DFT results

* Li1 Na1 Te1 [Pnma]: DFT (r2SCAN) formation energy per atom -1.19 eV atom⁻¹
* InGa3PSb3 [P1], (010) surface, 6.4 Å film: hybrid DFT (HSE06) CBM depth below vacuum 4.48 eV
* Ta3B4 [Immm], Ru substituting for Ta (7-fold site), 1 in 15: DFT (r2SCAN) substitution energy 1.73 eV
* Rh1 V7 [I4/mmm]: DFT (r2SCAN) electronic density of states near the Fermi level (within about 0.2 eV) 0.856 states/eV per atom
* Cu1 Ge2 La1 Ru1 [F222]: r2SCAN+rVV10 electronic density of states near the Fermi level (within about 0.4 eV) 0.720 states/eV per atom
* La6CO5 [C2/m], (010) surface, 10.9 Å film: DFT (r2SCAN) electronic density of states near the Fermi level (within about 0.2 eV) 0.606 states/eV per atom
* P1 Se4 Y1 [P-1]: HLE17 average electron effective mass 0.87 m₀
* Ca1 Cu6 Mg6 [P6/mmm]: BEEF-vdW electronic density of states near the Fermi level (within about 0.4 eV) 0.423 states/eV per atom
* CaTi2WO8 [C2/m], (100) surface, 10.5 Å film: hybrid DFT (HSE06) γ_surf 0.60 J/m^2
* monoclinic Ag2CO3, substitutional Ir impurity at the Ag site (Ir_{Ag}), sublattice concentration 1/12: optB88-vdW (remark: doubtful: it includes the strain energy of another functional's geometry) substitution energy 2.77 eV
* Cs2 F4 Hg1(001) [I4/mmm], film 21.4 angstroms in thickness: WC computed energy gap 2.41 eV
* Cu1 Pd1 Sc1 Sn1(110) [F-43m], film 9.1 angstroms in thickness: DFT-PBEsol γ_surf 1.31 J/m^2
* Ga2 La1 Sc1(110) [Fm-3m], film 7.5 angstroms in thickness: HISS computed energy gap 0.00 eV
* Al3 Pt2 Ru2 Ti1(110) [P4mm], film 4.4 angstroms in thickness: DFT (r2SCAN) work function φ 4.70 eV
* La1 Mn1 N1 Si1 [P4/nmm], neutral Si vacancy (V_{Si}), 32-atom supercell: DFT (r2SCAN) electronic density of states near the Fermi level (within about 0.4 eV) 0.436 states/eV per atom, spin polarization near the Fermi level -24.10 %, total spin magnetic moment of the cell 19.52 μ_B, max. atomic spin moment ms 3.316 μ_B
* Ge2 La1 Mg1 Rh1 [I-4m2], substitutional Sr impurity at the La site (Sr_{La}), sublattice concentration 1/5: hybrid DFT (HSE06) electronic density of states near the Fermi level (within about 0.4 eV) 0.387 states/eV per atom
* Bi1 Cl6 Cs1 Mn1(11-20) [P312], film 13.7 angstroms in thickness: hybrid DFT (HSE06) γ_surf 0.14 J/m^2
* VSn3S6Se2 [Cm], neutral Se-on-Sn antisite (next to 4 S and 2 Se), 24-atom cell, from the pure elements: PET-OMat-S (machine-learned potential) formation enthalpy 1.74 eV
* hexagonal SrNiO3 [P63/mmc]: PBEsol+DMFT maximum PM-phase persistent d-shell moment 0.000 μ_B, largest unscreened (instantaneous) d-shell local moment 1.175 μ_B
* Nb2 Pd9 Y1 [P4/mmm], neutral Nb on the Pd site (Nb_{Pd}) (site 3 of 4), 24-atom supercell: TM electronic density of states near the Fermi level (within about 0.4 eV) 0.527 states/eV per atom
* ordered CdS0.8Se0.2(100) [I-4], film 18.6 angstroms in thickness: hybrid DFT (HSE06) computed min. direct gap 1.677 eV
* La1 Pd2 Sb2 Zr1, (11-20)-oriented slab, thickness ≈ 9 Å, indices referred to the ordered cell, Gd substituted for the outermost La: HSE12 magnetization M 0.75 Bohr magnetons per atom
* D019 WIr3 [P63/mmc], (0001) surface, 6.6 Å film: DFT (r2SCAN) γ_surf 2.74 J/m^2
* Al1 W1(111) [Fd-3m], film 10.8 angstroms in thickness: DFT (r2SCAN) electronic density of states near the Fermi level (within about 0.2 eV) 0.462 states/eV per atom